RPBE gives a lone Mn atom adsorbed on Cu(111) with both in-plane lattice constants expanded by 3% (remark: not checked against measurements) a lowest hopping diffusion barrier of 0.028 eV.